AsMoP3W [Cm], neutral V_P (next to 1 P), 36-atom cell, from the pure elements
functional: DFT-r2SCAN
remark: doubtful: it includes the strain energy of another functional's geometry
E<sub>form</sub>: 3.14 eV